First-principles data

DFT (PBE) gives wulfenite (PbMoO4) in I41/a, tetragonal (remark: the highest polar mode's) a frequency of the q = 0 transverse optical mode of 744 1/cm. B3LYP predicts that Ca(OH)2 in P-3m1, trigonal (remark: the highest polar mode's) has a frequency of the q = 0 transverse optical mode of 3832 1/cm. optB88-vdW predicts that B1 LiCl has a frequency of the q = 0 transverse optical mode of 194 1/cm. Experimentally, it has a zone-centre TO phonon of 191 cm⁻¹ (infrared reflectivity oscillator fit). RPBE gives spinel ZnFe2O4 in Fd-3m (remark: the highest polar mode's) a frequency of the q = 0 transverse optical mode of 443 1/cm. PBE+U predicts that α-MoO3 in Pnma, orthorhombic (remark: it relaxed far from the starting structure; the highest polar mode's) has a frequency of the q = 0 transverse optical mode of 1025 1/cm. PBE+D3 predicts that alpha-KHF2 in I4/mcm (remark: the highest polar mode's) has a frequency of the q = 0 transverse optical mode of 1455 1/cm. revTPSS gives zinc-blende GaP a frequency of the q = 0 transverse optical mode of 348 1/cm. In the lab, it shows a zone-centre TO phonon of 366 cm⁻¹ (zincblende, 298 K). hybrid DFT (HSE06) predicts that rock-salt SrO has a frequency of the q = 0 transverse optical mode of 207 1/cm. Experiment gives it a zone-centre TO phonon of 227 cm⁻¹. PBE0 gives Li3NiCoMnO6 in C2, monoclinic (remark: the highest polar mode's) a frequency of the q = 0 transverse optical mode of 634 1/cm. DFT (LDA) predicts that orthorhombic Sb2Se3 (remark: the highest polar mode's) has a frequency of the q = 0 transverse optical mode of 214 1/cm. HSE06+D3 predicts that Cs2AgBiBr6 in Fm-3m, cubic (remark: the highest polar mode's) has a frequency of the q = 0 transverse optical mode of 149 1/cm. r2SCAN+D3 gives KLuW2O8 in C2/c (remark: the highest polar mode's) a frequency of the q = 0 transverse optical mode of 931 1/cm. revPBE predicts that zinc-blende AlAs has a frequency of the q = 0 transverse optical mode of 341 1/cm. Measurements on it find a zone-centre TO phonon of 362 cm⁻¹ (zincblende, 298 K). r2SCAN0 predicts that rhombohedral Cs4PbBr6 (remark: the highest polar mode's) has a frequency of the q = 0 transverse optical mode of 103 1/cm. r2SCAN+D3 gives matlockite-type BiOI (remark: the highest polar mode's) a frequency of the q = 0 transverse optical mode of 449 1/cm. B3LYP gives SbSeI in Pnma (remark: it relaxed far from the starting structure; the highest polar mode's) a frequency of the q = 0 transverse optical mode of 228 1/cm.